Simulation summary

## trigonal ordered Sn0.375Si0.125Ge0.5 (P3m1)
r2SCAN+rVV10 results
density of states N(E) averaged over approximately EF ± 0.4 eV: 0.064 states/eV per atom

## CuNi3, (111) surface slab, ~8 Å thick, outermost Cu replaced by Ag
r2SCAN results
density of states N(E) averaged over approximately EF ± 0.2 eV: 0.996 states/eV per atom
DOS spin polarization near EF: -76.37 %
maximum atom-resolved spin moment: 0.701 μB

## trigonal Se (P3221), Sb substituting for Se, 1 in 27
r2SCAN+D4 results
computed largest gap near EF: 0.235 eV
computed electronic gap between occupied and empty levels: 0.000 eV
measured: undoped Se (hexagonal, P3121): band gap 1.75 eV (approximate value, optical)

## beta-MoNi4(110) surface, 4.1 Å thick
LDA results
workfunction: 4.61 eV